Compound	Space group	Method	Remark	Result
rock-salt strontium polonide	-	r²SCAN+rVV10	-	average on-site force constant of Sr 57 N/m; average on-site force constant of Po 61 N/m
Cr4ZnCuSe8	F-43m	DFT-r2SCAN	without LO-TO splitting	highest optical phonon frequency at Γ 285 cm-1
orthorhombic potassium tetrafluoroborate	-	DFT-r2SCAN	-	band center of the strongest IR absorption 1018 cm-1; integrated intensity of the strongest infrared absorption band 609 km/mol; total IR intensity 2009 km/mol; largest ω_LO among the polar modes 1180 cm-1
CuCaSrF6	P-31c	DFT-HSE06	-	ε_inf 2.06; refractive index (RI) 1.44; optical birefringence 0.025; below-gap reflectance 0.032; electronic polarizability α_e 8.67 Å³ per formula unit